Simulation summary

| Compound | Space group | Case | Theory | Remark | Result |
|---|---|---|---|---|---|
| CoZr6Cl15 | Im-3m | ion: Cl, by: vacancy, directions: 1 | a search for hops corrected in HSE06 (with a learned potential, which alone relaxed some or all structures) | here with no correction for the supercell's size | E_m(V_Cl) along the lowest-barrier path (HSE06) 0.99 eV |
| NiNb3Si3 | C2/m | - | PBEsol | - | ρ_calc 6.97 g/cm^3; energy relative to competing phases 42 meV atom⁻¹; electronic DOS g(E_F) 0.53 per eV per atom |
| CdSiN2 | Pna21 | Sn on Cd's site | the study of a defect in HSE06 (with r2SCAN's lattice and size correction) | - | HSE06 donor charge transition level below the conduction band minimum 0.68 eV; HSE06 energy separation between the deepest defect level and the nearest band edge 0.82 eV |
| GdLi3P2 | P-3m1 | - | r²SCAN | - | formation enthalpy -1.1 eV atom⁻¹ |
| In2Y4O | P21/m | - | r2SCAN+rVV10 | - | formation enthalpy -1.3 eV atom⁻¹ |
| GaIn7Cu8Se8S8 | C2 | - | HSEsol | - | ρ_calc 5.36 g/cm^3; energy relative to competing phases 11 meV atom⁻¹ |
| ZnMg2Se2S | P21 | - | r2SCAN+rVV10 | - | ρ_calc 3.56 g/cm^3; energy relative to competing phases 40 meV atom⁻¹; cohesion energy 3.59 eV atom⁻¹ |
| Sc4SiTe3 | P2/c | (10-1)-oriented surface | r²SCAN | on (10−1), N next to Sc, H to Sc and Si | r2SCAN NH3* dissociation barrier 1.14 eV; kinetic barrier to dissociative adsorption of NH3 gas with the r2SCAN meta-GGA 0.06 eV; E_ads(dissociated NH3, adjacent fragments, r2SCAN) -0.58 eV; NH3 dissociation TS energy (r2SCAN) 0.058 eV |